Simulation summary

PET-OMat-S (machine-learned potential) run on monoclinic Ge5SSe2Te2 (Cm) finished: polycrystalline shear modulus in the Voigt-Reuss-Hill approximation = 18.46 GPa, Hill-averaged Young's modulus = 46.26 GPa, νH = 0.253, longitudinal wave velocity of the polycrystalline aggregate = 3.241 km s⁻¹, isotropic aggregate VS = 1.865 km s⁻¹, θD from elastic constants = 210.1 K
PBE run on cubic Al3GaSb4 (P-43m) finished: polycrystalline shear modulus in the Voigt-Reuss-Hill approximation = 29.00 GPa, Hill-averaged Young's modulus = 72.56 GPa, enthalpy of mixing ΔH_mix from the F-43m end members GaSb and AlSb = 2.577 meV per atom, νH = 0.251, empirical Vickers hardness estimate = 4.380 GPa, longitudinal wave velocity of the polycrystalline aggregate = 4.461 km s⁻¹
PET-OMat-S (machine-learned potential) run on monoclinic Mg3CdMnZnO6 (Cm) finished: polycrystalline shear modulus in the Voigt-Reuss-Hill approximation = 36.48 GPa, Hill-averaged Young's modulus = 98.44 GPa, highest Gamma-point phonon wavenumber of the calculated cell = 596.6 cm⁻¹, enthalpy of mixing ΔH_mix from the Cm end members Mg3CdZn2O6 and Mg3CdMn2O6 = -1.569 meV per atom
MACE-MPA-0 (machine-learned potential) run on tetragonal KYCdN2 (P-4m2) finished: polycrystalline shear modulus in the Voigt-Reuss-Hill approximation = 19.78 GPa, Hill-averaged Young's modulus = 51.68 GPa, second-order elastic constant C11 = 97.22 GPa, second-order elastic constant C12 = 54.68 GPa, second-order elastic constant C13 = 11.21 GPa, second-order elastic constant C33 = 71.45 GPa